[GGA-PBEsol] grain-boundary diffusion of Ir along the (10-11)[1-210] symmetric tilt boundary of hcp Ru (remark: the same calculation in r2SCAN missed its lab check): migration barrier of the pair of substitutional Ir and a vacancy on Ru sites (along [1-210]) = 2.01 eV, migration barrier of the pair of substitutional Ir and a vacancy on Ru sites (along [10-1-2]) = 2.80 eV
[r²SCAN] HfZrO4 (Pc), Y on Hf's site next to a vacancy of O, an ordered alloy, in its lowest form at each charge (remark: not checked against measurements): lowest principal value of the elastic dipole (positive if it expands the crystal) (charge +1, Fermi level at the valence band top) = 4.6 eV, middle principal value of the elastic dipole (positive if it expands the crystal) (charge +1, Fermi level at the valence band top) = 7.3 eV, highest principal value of the elastic dipole (positive if it expands the crystal) (charge +1, Fermi level at the valence band top) = 10.8 eV
[r2SCAN on HSE06 geometries] corundum (Al2O3), Ga substituting for Al adjacent to La substituting for Al, charge -1, spin 1/2, about C1 symmetry, nucleus: La with 10 O at 2.13 to 3.04 Å, part of the defect, 3.31 Å from the atom with the most spin (remark: this charge is never the stable one; the isotropic part lacks core polarization): isotropic ¹³⁹La hyperfine coupling a = 14.6 MHz, axial ¹³⁹La hyperfine coupling b (A∥ = a + 2b) = 0.72 MHz
[r²SCAN] diffusion of the N vacancy along the Σ7 (321)[-111] symmetric tilt grain boundary in rock-salt TiN (remark: not checked against measurements): migration barrier (along [-111]) = 2.76 eV, migration barrier (along [1-45]) = 2.76 eV, migration barrier in the easiest direction minus the bulk's = -1.02 eV, migration barrier in the easiest direction minus the bulk's, plus the segregation energy = -1.42 eV